Computed values

formula	case	functional	remark	result
Cu self-diffusion along the coincidence interface of Cu(111) with Ti(0001)	matched at 4:3 surface cells, rotated by 30°, Ti strained by -0.6% and -0.6%	r2SCAN	this method missed its lab check; an idealized interface; metastable, as the host can rebuild around the defect	vacancy migration barrier along [-101] (Cu vacancy) 0.23 eV; vacancy migration barrier along [1-21] (Cu vacancy) 0.23 eV
Cu self-diffusion along the Σ19 (331)[1-10] symmetric tilt grain boundary in fcc Cu	-	r2SCAN	this method missed its lab check	vacancy migration barrier along [1-10] (Cu vacancy) 0.27 eV; vacancy migration barrier along [11-6] (Cu vacancy) 0.34 eV; Cu self-interstitial migration energy along [1-10] 0.37 eV; Cu self-interstitial migration energy along [11-6] 0.51 eV
Cu self-diffusion along the coherent interface of Cu(111) with two sheets of h-BN	matched at 1:1 surface cells, rotated by 0°, BN strained by 0.7% and 0.7%	RPBE+D4	the same calculation in r2SCAN missed its lab check; an idealized interface	vacancy migration barrier along [-101] (Cu vacancy) 0.69 eV; vacancy migration barrier along [1-21] (Cu vacancy) 0.69 eV; Cu self-interstitial migration energy along [-101] 0.17 eV; Cu self-interstitial migration energy along [1-21] 0.17 eV
Cu self-diffusion along the coincidence interface of Cu(111) with O-terminated α-quartz SiO2(0001)	matched at 4:1 surface cells, rotated by 0°, SiO2 strained by 2.8% and 2.8%	RPBE	the same calculation in r2SCAN missed its lab check; an idealized interface	vacancy migration barrier along [-101] (Cu vacancy) 0.60 eV; vacancy migration barrier along [1-21] (Cu vacancy) 0.60 eV
Cu self-diffusion along the coincidence interface of Cu(111) with two sheets of graphene	12 surface cells on 13 of graphene, rotated 16.1°, with graphene strained by -1.5% and -1.5%	rev-vdW-DF2	the same calculation in r2SCAN missed its lab check; an idealized interface	vacancy migration barrier along [-101] (Cu vacancy) 0.57 eV; vacancy migration barrier along [1-21] (Cu vacancy) 0.57 eV; Cu self-interstitial migration energy along [-101] 0.04 eV; Cu self-interstitial migration energy along [1-21] 0.04 eV